* Mo at the (11-24)[1-100] symmetric tilt grain boundary in hcp Ru, 1.55 at/nm² of solute: GGA-PBEsol (remark: the same calculation in r2SCAN missed its lab check) segregation energy at the most stable site, relative to the most stable site in bulk Ru (negative = bound) -0.17 eV